Simulation summary

| crystal | symmetry | theory | E_onset (direct absorption, α = 1/μm) [eV] | calculated absorption onset relative to the band gap [eV] | E_onset (direct absorption, α = 10/μm) [eV] | linear absorption coefficient (direct transitions, 589 nm) [per μm] | ideal solar cell efficiency for a 0.5 μm thick absorber with direct absorption only [%] |
|---|---|---|---|---|---|---|---|
| monoclinic ordered BeI1.5Cl0.5 | Cm | r2SCAN+rVV10 shifted to the HSE06 gap | 5.56 | 0.32 | 5.81 | 0.00 | 0.0 |
| NH4Cl | P63mc | r2SCAN+rVV10 shifted to the HSE06 gap | 6.59 | 0.15 | 7.01 | 0.00 | 0.0 |
| orthorhombic Y3TaO7 | Cmcm | r2SCAN shifted to the HSE06 gap | 5.49 | 0.33 | 5.99 | 0.00 | 0.0 |
| tetragonal LaAgCdF6 | P42nm | r2SCAN shifted to the HSE06 gap | 5.16 | 0.93 | 7.48 | 0.00 | 0.0 |
| monoclinic C16H18O4 | P21/c | r2SCAN+rVV10 shifted to the HSE06 gap | 4.40 | 0.00 | 4.58 | 0.00 | 0.0 |
| triclinic C20H26Cl4F2N8P4 | P-1 | r2SCAN+rVV10 shifted to the HSE06 gap | 4.85 | 0.05 | 5.43 | 0.00 | 0.0 |
| triclinic CHO | P-1 | r2SCAN+rVV10 shifted to the HSE06 gap | 4.46 | 0.09 | 4.51 | 0.00 | 0.0 |
| rhombohedral RbCeIn2I6 | R3 | r2SCAN+U shifted to the HSE06 gap | 3.35 | 0.38 | 4.52 | 0.00 | 1.2 |
| C10H10N12O2Zn | P21/c | r2SCAN+rVV10 shifted to the HSE06 gap | 4.22 | 0.18 | 4.48 | 0.00 | 0.0 |
| monoclinic ZnFe3O(PO4)3 | P21/m | r2SCAN+U shifted to the HSE06 gap | 3.73 | 0.46 | 4.04 | 0.00 | 0.6 |
| Ca3Cu2O4Cl2 | I4/mmm | r2SCAN shifted to the HSE06 gap | 3.63 | 0.91 | 3.63 | 0.00 | 0.6 |
| monoclinic C35H27N3O2 | C2 | r2SCAN+rVV10 shifted to the HSE06 gap | 4.25 | 0.06 | 4.40 | 0.00 | 0.0 |
| monoclinic K3CuF6 | P21/c | r2SCAN shifted to the HSE06 gap | 4.38 | 0.01 | 4.42 | 0.00 | 0.0 |
| monoclinic C14H10F2N2O2 | P21/c | r2SCAN+rVV10 shifted to the HSE06 gap | 3.78 | 0.00 | 3.90 | 0.00 | 0.3 |
| monoclinic K2CeInCl8 | P2/m | r2SCAN+U shifted to the HSE06 gap | 5.56 | 1.81 | 6.40 | 0.00 | 0.0 |
| KCaH3 | Pnma | r2SCAN shifted to the HSE06 gap | 4.59 | 0.07 | 4.71 | 0.00 | 0.0 |